Bi3 In4 Sb1 (Amm2, No. 38), uniaxially strained by -1.6% along [010] by PBEsol => average volume per atom 28.8 Å³/atom